Sn$_{3}$HfO$_{8}$ in #10, neutral point defect $\mathrm{V_{O}}$ (site 2 of 4), periodic cell with 24 atoms by DFT (PBE) => mean radial shift ⟨Δr⟩ of the defect's first neighbours (negative if inward) -0.030 Å, maximum atomic displacement in the host lattice 0.192 Å